DFT results

LDA predicts that 2H-Au (11-20) (film thickness 5.7 Å) has a calculated bandgap of 0.0 eV. As measured, bulk Au (Fm-3m) has a band gap of 0 eV (a metal, no gap).